1. Co1 Fe3 (P-6m2): PBEsol+DMFT at 600 K with a fixed double counting magnetic-ion PDOS normalized to the total DOS at the poorer DMFT gap edge (0 when the gap is absent or determined by a wide band) 0.00 %
2. Ti4Os3Be (P4/mmm): r2SCAN net magnetization 0.00 Bohr magnetons per atom
3. Mn6Co5Ge (Pmmm): r2SCAN maximum local moment m<sub>max</sub> 3.32 μ_B, μ<sub>0M</sub> 1.54 T, Fermi-level spin polarization magnitude 95 %, magnetic energy difference ΔE = E<sub>other</sub> − E<sub>FM</sub> (lowest-energy other order) -109 meV per magnetic atom
4. Mg6 Ni1 (P-1): r2SCAN compression modulus 46 GPa
5. Al1 C1 N1 Si1 (P3m1): HSE06 calculated band gap 4.41 eV
6. Co1 Fe3 Ga1 (R-3m): r2SCAN+rVV10 formation enthalpy -0.14 eV atom⁻¹
7. Cu1 Li1 Te1 (F-43m): HSE06 calculated band gap 1.98 eV
8. alpha-cobalt orthosilicate: PBEsol+DMFT at 600 K share of a single magnetic ion species in the poorer gap edge's states by dynamical mean field theory (DMFT) 89 %, mean long-time local moment on cobalt in dynamical mean-field theory 2.89 μ_B